[HSE] monoclinic HfO2 (space group P2_1/c), Li interstitial adjacent to a Sn dopant on a Hf site (Li_i–Sn_Hf), charge 0, spin 1/2, about C1 symmetry, nucleus: O with 1 Li at 2.07 Å, 3 Hf at 2.17 to 2.20 Å and 1 Sn at 2.45 Å, 2.45 Å from the atom with the most spin (remark: this charge is never the stable one): spin-up minus spin-down p occupation in the atom's PAW sphere = 0.055 electrons
[r²SCAN] NbN (space group Fm-3m), in shear on (110) along [001], other stresses relaxed (remark: in r2SCAN the structure is unstable, or nearly so, even before it's strained): shortest Nb–N bond length at peak stress among bonds present in the unstrained crystal = 2.24 Å, max. Nb-N interatomic distance at max. stress (zero-strain neighbor list) = 2.32 Å
[r²SCAN] amorphous Ga-Zn oxide (Ga:Zn = 1:2), Ga atom (bonded to 4 O at 1.84 to 1.89 Å), defect-free, quenched sample 6 (remark: such values missed their lab check; a learned potential made the glass): quadrupole interaction constant C_Q of the ⁷¹Ga nucleus = 17.0 MHz, quadrupolar asymmetry = 0.24
[r²SCAN+rVV10] bare ruthenium (0001) substrate, band of the Si-H stretch of SiH bonded to three Ru (one mode per cell) at the reacting site after the step SiH3* → SiH2* + H* (earlier: SiH4 dissociates at its bond to H), in-plane cell area of 1.0 nm² (remark: such values missed their lab check in r2SCAN+rVV10; other bonds also changed, which the equation doesn't show; the product may have lower forms): ω_harm = 2161 cm^-1, Morse-estimated fundamental ν01 = 2080 cm^-1, harmonic frequency with H replaced by D = 1557 cm^-1
[r²SCAN with HSE06 band edges] ordered AlSb0.125As0.875 (space group F-43m), Pb dopant on an Al site (PbAl), ordered alloy, 16e Wyckoff site, 4-fold As coordination, average bond length 2.48 Å, chemical potentials of the pure elements (remark: not checked against measurements): defect formation energy E^f for a mid-gap Fermi level = 1.76 eV, most stable charge state with the Fermi level at midgap = 1 e
[r²SCAN+rVV10] amorphous SiO2 network averaging 1/6 OH group per Si atom (model stoichiometry Si36O75H6), reaction Si-O + CH3OH → Si-OCH3 + H-O of one molecule with one Si-O bond, at the transition state for a single 1.61 Å bond picked because its product lies low, with 4 O on the attacked Si and 2 Si on the leaving O at 141° to the bond (remark: the glass is a bond-switching model): wavenumber of the imaginary mode with the remaining glass immobilised = 836 cm^-1, Si–O distance (attacked atom to leaving atom) = 2.02 Å, Si(attacked)–O(molecule) distance = 1.74 Å, distance between the O of the molecule and the transferred H = 1.17 Å, distance d(O–H) between the leaving and transferred atoms = 1.26 Å
[optB86b-vdW on r²SCAN geometries] Pd2Si (space group P-62m), vacancy-mediated Zr diffusion, on the Pd sublattice, in a pair with one Pd vacancy (remark: the same calculation in r2SCAN missed its lab check; the whole cell distorts, so it may depend on the cell's size): Ea for diffusion at constant cv = 1.34 eV
[r²SCAN] θ-Al2O3 (space group C2/m), H interstitial adjacent to a Ga dopant on an Al site (H_i–Ga_Al), charge +1, C1 symmetry, local vibrational mode: the 3rd highest of 3, a bend or wag of H across its bonds to O and O: kinetic energy distribution (KED) fraction for the H atom in the defect = 0.95, fraction of the mode's kinetic energy on one O atom 1.09 Å from the defect H atom = 0.02
[ωB97X-D3(BJ)] the transition state of the gas-phase abstraction Ru(CH3)Cp(CO)2 + O → Ru(CH2)Cp(CO)2 + OH, triplet path, step 1 of 2: r(C–H) of the scissile bond = 1.21 Å, C-H Mayer bond order (bond broken by the reaction) = 0.69, oxygen–hydrogen distance for the bond that the reaction forms = 1.35 Å, Mayer bond order of the new O–H bond made by the reaction = 0.35
[r²SCAN] polar orthorhombic (Pca21) ZrO2 with Sc on 12.5% of the cation sites and Mo on 6.25% of the cation sites, stress-free, one quasi-random Zr26Sc4Mo2O64 cell (remark: not checked against measurements; uncertain, as one strain is very soft): polycrystalline bulk modulus in the Hill approximation = 160 GPa, shear modulus (Voigt–Reuss–Hill average) = 91 GPa
[r²SCAN] beta-Ga2O3, S dopant on an O site adjacent to a Li dopant on a Ga site (SO–LiGa), net charge +2, Ga and O sites with Ga–O bond lengths of 1.94–2.07 Å (×6) and 1.87–2.07 Å (×4) respectively (remark: such values missed their lab check, which had only other elements): ΔEB(Ga 2p) w.r.t. perfect bulk (initial-state approx., 1 atom, 2.8 Å from defect center) = 0.99 eV, ΔEB(Ga 2p) w.r.t. perfect bulk (initial-state approx., 1 atom, 2.9 Å from defect center) = 0.99 eV, ΔEB(Ga 2p) w.r.t. perfect bulk (initial-state approx., 1 atom, 3.1 Å from defect center) = 0.99 eV, Ga 2p core-electron binding energy shift ΔCEBE referenced to defect-free bulk (initial-state model, mean of 2 atoms at a distance of 3.6 Å from the defect centre) = 0.61 eV, ΔEB(Ga 2p) w.r.t. perfect bulk (initial-state approx., 1 atom, 3.7 Å from defect center) = 1.04 eV, ΔEB(Ga 2p) w.r.t. perfect bulk (initial-state approx., 1 atom, 3.8 Å from defect center) = 1.03 eV
[DD-PBE0 on HSE06 geometries] HfZrO4 (space group Pc), Sr on Hf's site next to W on Hf's site, polar orthorhombic phase, Hf and Zr in alternate (001) planes, charge +1, spin 1/2, about C1 symmetry, nucleus: Hf with 7 O at 2.03 to 2.27 Å, 2.08 Å from the atom with the most spin (remark: this charge is never the stable one): ∫(ρ↑ − ρ↓) dV over the atom's Voronoi cell = -0.013 electrons